According to DFT (PBEsol), interstitial Be in beta-Si3N4 (P63/m) (in the lowest form on its migration path) (remark: a rival form or path lies close; not checked against measurements) has a ΔV_rel (q = +2, E_F = E_V) of 4.7 Å3 and a relaxation volume (charge state +2, electron reservoir at the CBM) of 9.0 Å3.

According to ωB97M-V//ωB97X-D3(BJ), removal of one neutral oxygen atom from OsOF₃⁺ in vacuum to leave OsF₃⁺ (remark: not checked against measurements; unsure, as CCSD(T) disagrees) has a dissociation energy at 0 K of 4.19 eV.